- amorphous HfO2 on single-layer WSe2, O atom (bonded to 4 Hf at 2.07 to 2.44 Å; 5.1 Å from the defect's centre; 3.0 Å into the amorphous HfO2 from the interface) at an O vacancy (charge 0; 6.4 Å into the amorphous HfO2 from the interface) in a stack: PBEsol ΔSCF on HSE06+D3(BJ) geometries (remark: atoms' shifts narrowly missed their lab check; one small model of the interface) core-level O 1s binding-energy shift (relative to the mean line inside the amorphous HfO2 without the defect) -0.18 eV, initial-state part of the O 1s shift (relative to the mean line inside the amorphous HfO2 without the defect) -0.15 eV, final-state (screening) part of the O 1s shift (relative to the mean line inside the amorphous HfO2 without the defect) -0.03 eV
- pair of (001) TiN electrodes separated by amorphous HfO2 and amorphous SiO2 (stack enriched in O by 1.7 atoms/nm²), added O atom (bonded to 5 Ti at 2.08 to 2.24 Å; in the electrode's outer plane against the amorphous HfO2) at O on N's site (in the electrode's outer plane against the amorphous HfO2) in a stack: PBEsol ΔSCF on r2SCAN geometries (remark: atoms' shifts narrowly missed their lab check; one small model of the interface; the stack has a lower, rebuilt form; the shift's zero is unsure by a few tenths of an eV) core-level O 1s binding-energy shift (relative to the mean line 3 to 5.5 Å from the metal in the amorphous HfO2 without the defect) -0.50 eV, initial-state part of the O 1s shift (relative to the mean line 3 to 5.5 Å from the metal in the amorphous HfO2 without the defect) 0.32 eV, final-state (screening) part of the O 1s shift (relative to the mean line 3 to 5.5 Å from the metal in the amorphous HfO2 without the defect) -0.82 eV
- amorphous Ga-Zn oxide (Ga:Zn = 1:1), O atom (neighbours Ga at 1.83 Å (which has 4 O), Ga at 1.85 Å (4 O), Zn at 2.01 Å (3 O); 3.2 Å from the defect) at an O vacancy holding one H (charge +1; as H on metal; the missing O was bonded to 2 Ga and 1 Zn; nearest metals Ga at 1.6 Å, Ga at 2.0 Å, Zn at 2.5 Å, Zn at 3.1 Å and Zn at 3.3 Å): HSE06 ΔSCF on r2SCAN geometries (remark: not checked against measurements; a learned potential made the glass; without the cell's charged background, about 0.2 eV higher per unit of positive charge) core-level O 1s binding-energy shift (relative to its element's mean in the defect-free film) 0.64 eV
- amorphous mixed oxide of indium, gallium and zinc in the atomic proportions 5:1:3, O atom (neighbours Zn at 1.91 Å (which has 4 O), In at 2.00 Å (4 O), In at 2.02 Å (5 O)), defect-free, quenched sample 5: HSE06 ΔSCF on r2SCAN geometries (remark: not checked against measurements; a learned potential made the glass) core-level O 1s binding-energy shift (relative to its element's mean in the defect-free film) -0.26 eV
- orthorhombic Hf0.5Zr0.5O2(100) film on an amorphous SiO2 substrate, O atom (bonded to 2 Si at 1.61 to 1.62 Å with an angle of 132°; 2.2 Å from the defect's centre; 5.7 Å into the amorphous SiO2 from the other interface) at an O vacancy (charge 0; 5.8 Å into the amorphous SiO2 from the interface) in a stack: r2SCAN ΔSCF on HSE06 geometries (remark: atoms' shifts narrowly missed their lab check; one small model of the interface; the alloy is an ordered stand-in) core-level O 1s binding-energy shift (relative to the same atom without the defect) -0.12 eV
- amorphous In-Ga mixed oxide with a molar In-to-Ga ratio of 1:5, O atom (neighbours Ga at 1.81 Å (which has 4 O), Ga at 1.85 Å (4 O), In at 2.18 Å (5 O); 3.27 Å from the defect) at an O vacancy holding one H (charge +1; as H on metal; the missing O was bonded to 1 In and 2 Ga; nearest metals Ga at 1.6 Å, In at 2.3 Å, Ga at 2.7 Å, Ga at 2.9 Å and Ga at 3.2 Å): HSE06 ΔSCF on r2SCAN geometries (remark: not checked against measurements; a learned potential made the glass; includes a lasting rearrangement of the glass; without the cell's charged background, about 0.2 eV higher per unit of positive charge) core-level O 1s binding-energy shift (relative to its element's mean in the defect-free film) -0.28 eV
- a-Al2O3-coated a-InGaZnO4, O atom (bonded to 1 Ga at 1.91 Å, 1 Sn at 2.03 Å and 1 In at 2.14 Å; bonded to the added Sn; 1.5 Å into the amorphous InGaZnO4 from the interface) at Sn on Ga's site with added F (charge 0; 2.8 Å into the amorphous InGaZnO4 from the interface) in a stack: PBEsol ΔSCF on HSE06 geometries (remark: atoms' shifts narrowly missed their lab check; one small model of the interface; includes a wider rearrangement of the stack) core-level O 1s binding-energy shift (relative to the mean line inside the amorphous InGaZnO4 without the defect) 0.07 eV, initial-state part of the O 1s shift (relative to the mean line inside the amorphous InGaZnO4 without the defect) -0.16 eV, final-state (screening) part of the O 1s shift (relative to the mean line inside the amorphous InGaZnO4 without the defect) 0.23 eV
- amorphous In-Zn mixed oxide with a molar In-to-Zn ratio of 2:1, O atom (of a hydroxyl; neighbours In at 2.21 Å (which has 5 O), In at 2.25 Å (6 O), In at 2.45 Å (6 O); H at 0.975 Å; 0.98 Å from the defect) at interstitial H (charge +1; as a hydroxyl; nearest metals In at 2.6 Å, In at 2.6 Å, In at 2.6 Å, In at 2.7 Å and Zn at 2.8 Å): r2SCAN ΔSCF (remark: a learned potential made the glass; includes a lasting rearrangement of the glass; without the cell's charged background, about 0.2 eV higher per unit of positive charge) core-level O 1s binding-energy shift (relative to its element's mean in the defect-free film) 1.89 eV
- uncovered (100) face of Si0.5Ge0.5, reconstructed into asymmetric dimers with primitive (2×2) periodicity, O atom (bonded to O, and to Ge of the surface) of intact adsorbed O3, coverage 0.82 per nm²: PBEsol ΔSCF on r2SCAN+rVV10 geometries (remark: not checked against measurements; one random arrangement of the alloy; at best metastable, as a reacted form is lower; less sure, as electrons probably drifted into a level that the hole pulls down) core-level O 1s binding-energy shift (relative to O bonded to O in gaseous O3) -5.02 eV
- amorphous In-Ga mixed oxide with a molar In-to-Ga ratio of 2:1, O atom (neighbours In at 2.16 Å (which has 5 O), In at 2.18 Å (4 O), In at 2.27 Å (5 O), In at 2.30 Å (6 O); 2.48 Å from the defect) at an O vacancy holding one H (charge +1; as H on metal; the missing O was bonded to 2 In and 1 Ga; nearest metals In at 1.9 Å, Ga at 2.0 Å, In at 2.5 Å, In at 3.4 Å and In at 3.4 Å): HSE06 ΔSCF on r2SCAN geometries (remark: not checked against measurements; a learned potential made the glass; without the cell's charged background, about 0.2 eV higher per unit of positive charge) core-level O 1s binding-energy shift (relative to its element's mean in the defect-free film) 0.30 eV
- amorphous Ga-Zn oxide (Ga:Zn = 5:1), O atom (neighbours Ga at 1.88 Å (which has 5 O), Ga at 1.93 Å (4 O), Ga at 1.94 Å (4 O); 2.35 Å from the defect) at interstitial H (charge -1; as H on metal; nearest metals Ga at 1.7 Å, Ga at 1.9 Å, Ga at 2.7 Å, Ga at 3.3 Å and Ga at 3.4 Å): HSE06 ΔSCF on r2SCAN geometries (remark: not checked against measurements; a learned potential made the glass; usually not the lowest form at this charge; without the cell's charged background, about 0.2 eV higher per unit of positive charge) core-level O 1s binding-energy shift (relative to its element's mean in the defect-free film) -0.39 eV
- amorphous Ga-Zn mixed oxide with a molar Ga-to-Zn ratio of 2:1, O atom (of a hydroxyl; neighbours Ga at 2.00 Å (which has 3 O), Zn at 2.07 Å (5 O), Zn at 2.23 Å (4 O); H at 0.986 Å; 0.99 Å from the defect) at interstitial H (charge -1; as a hydroxyl; nearest metals Zn at 2.4 Å, Ga at 2.4 Å, Ga at 2.4 Å, Zn at 2.5 Å and Ga at 2.6 Å): LAK ΔSCF on r2SCAN geometries (remark: a learned potential made the glass; metals trap two of the electrons; includes a lasting rearrangement of the glass; without the cell's charged background, about 0.2 eV higher per unit of positive charge) core-level O 1s binding-energy shift (relative to its element's mean in the defect-free film) 0.75 eV